Calculated properties

compound & symmetry & case & functional & density of states within about 0.2 eV of the Fermi level [states/eV per atom] & mean Fermi velocity [10⁵ m/s] \\
\hline
WTi & Cmmm & +1.6% biaxial strain in the (010) plane, other dimensions held & TPSS & 1.434 & 3.839 \\